At the HSE06 level, a (010) thin film of Ca6Pt5Ag (film thickness ~7 Å, {110}-oriented with respect to the parent cubic axes) shows a computed band gap of 0.00 eV.
At the LDA level, La4N2Se3 (#15) shows a computed widest gap near the Fermi level of 1.534 eV and a computed gap between filled and empty levels of 1.534 eV.
At the HSEsol level, the (001) facet of CuIn4 (#125) (film thickness 17.3 Å) shows a density of states within about 0.2 eV of the Fermi level of 0.396 states/eV per atom.
According to TM, a chlorine substitutional on oxygen in La3GaO (#221) (1/8 substitution) has a density of states within about 0.4 eV of the Fermi level of 0.712 states/eV per atom.